Computed values

cubic TaIrGe (F-43m) / r2SCAN / net magnetic moment: 0.00 μB per atom
hexagonal ZnSiO2 (P-6m2) / r2SCAN / formation energy: -2.23 eV per atom
orthorhombic Mo4C3 (Pmn21), treated as non-magnetic / r2SCAN / volume: 11.2 Å³ per atom
orthorhombic SiO2 (silicon dioxide) (Pnma) / r2SCAN / density: 2.88 g/cm³ / energy above competing phases: 183 meV/atom / cohesive energy: 6.29 eV/atom [expt.: SiO2 (cristobalite): cohesive energy 1845 kJ/mol; SiO2 (phase not stated): density 2.65 g/cm³ (crystalline)]
triclinic FeRhO2(SO4) (P1) / r2SCAN+U+rVV10 / volume: 10.8 Å³ per atom
rhombohedral Ba4CuO4 (R-3m) / r2SCAN / density: 5.10 g/cm³ / energy above competing phases: 221 meV/atom / cohesive energy: 4.83 eV/atom / states at Fermi level: 0.21 per eV per atom
rhombohedral CaGeO3 (calcium metagermanate) (R-3c) / r2SCAN / net magnetic moment: 0.00 μB per atom
hexagonal LaNiMn2N3 (P6322) / r2SCAN / volume: 14.4 Å³ per atom
monoclinic AgScIr2O6 (C2/m) / r2SCAN / density: 7.04 g/cm³ / energy above competing phases: 240 meV/atom / cohesive energy: 5.15 eV/atom / states at Fermi level: 0.42 per eV per atom
monoclinic La3MoAs5 (P21/c) / r2SCAN+rVV10 / density: 6.32 g/cm³ / energy above competing phases: 96 meV/atom / cohesive energy: 5.00 eV/atom / states at Fermi level: 0.26 per eV per atom
cubic HfTcSb (F-43m), (110)-oriented surface / r2SCAN / work function: 3.92 eV
rhombohedral Mg3V2O5 (R-3m) / r2SCAN+U / bulk modulus: 173 GPa
rhombohedral ordered Zr0.5Ti0.5Mn2 (R3m) / r2SCAN / formation energy: -0.12 eV per atom
orthorhombic Nb6BiSb (Fmmm), (311)-oriented surface / r2SCAN / work function: 3.78 eV
LaYIrO5 (P2/m) / r2SCAN / net magnetic moment: 0.00 μB per atom
La2Ge2AsN5 (P21), no spin / r2SCAN / calculated band gap: 1.67 eV